DFT results

compound  case  method  remark  ⟨M–O⟩ bond length of 3-coordinated O at the negative polar (P⁻) termination [Å]  mean Bader charge on O atoms coordinated to 3 cations on the negatively poled surface [e]  mean metal–OH distance for OH bonded to 1 metal atom at the negative polar face [Å]  ⟨q_Bader⟩ for OH coordinated by 1 cation on the negative polar face [e]  average cation–OH bond length for 2-fold coordinated OH on the negative polar surface [Å]  average Bader charge of OH coordinated to 2 cations on the negatively polarized surface [e]
a free-standing (101) film of 12 cation layers cut from polar orthorhombic (Pca21) HfO2  polar axis c, with 3 H2O taken up on each face and 1 × (H⁺ taken off on the positive face and H⁺ added on the negative face) per 36 Å² cell  r²SCAN+rVV10  not checked against measurements  2.11  -1.31  2.05  -0.69  2.20  -0.70